1. antifluorite dimagnesium germanide (space group Fm-3m, #225): DFT-PBEsol ρ_calc 3.126 g/cm^3, nearest-neighbor distance averaged over all atoms 2.755 Å, cell length a 6.363 Å, average Ge-site bond length (8 nearest neighbors) 2.755 Å; vs experiment: density = 3.09 g/cm³ (cubic), a = 6.39 Å